| Formula | Case | Functional | Remark | Average BEC of Sr along a [e] | Site-averaged b-axis Born effective charge of strontium [e] | Mean strontium Born dynamical charge along c [e] | Average BEC of Zr along a [e] | Site-averaged b-axis Born effective charge of zirconium [e] | Mean zirconium Born dynamical charge along c [e] |
|---|---|---|---|---|---|---|---|---|---|
| 8-formula-unit perovskite SrZrO3 cell containing 1 In in place of Zr and 1 H on interstitial sites | stress-free P1 cell, most stable ordering found, pseudocubic frame with a ≤ b ≤ c | PBEsol on r²SCAN+rVV10 geometries | not checked against measurements | 2.51 | 2.50 | 2.47 | 5.81 | 5.84 | 5.73 |
| perovskite-type SrZrO3 with 1 Sr atom and 1 O atom removed from a cell of 8 formula units | Pm-symmetry configuration, lowest in energy of those found, stress σ = 0, pseudocubic directions with c ≥ b ≥ a | PBEsol on r²SCAN+rVV10 geometries | not checked against measurements | 2.46 | 2.45 | 2.47 | 5.85 | 5.97 | 5.39 |